First-principles data

Compound & Symmetry & Method & Result \\
\hline
GaNbO$_4$ & F$\bar{4}$3m & optB88-vdW & G$_{VRH}$ 13.75 GPa; VRH Young's modulus 39.14 GPa; C$_{11}$ 97.14 GPa; C$_{12}$ 79.80 GPa; C$_{44}$ 18.72 GPa \\
SrCaGe2TeS3 & Pm & PET-OMat-S (machine-learned potential) & G$_{VRH}$ 18.30 GPa; VRH Young's modulus 44.44 GPa; Poisson's ratio (Voigt–Reuss–Hill average) 0.214; longitudinal wave velocity of the polycrystalline aggregate 3.616 km s⁻¹; isotropic aggregate V$_S$ 2.180 km s⁻¹; Debye temperature Θ$_D$ from the average sound velocity 239.9 K \\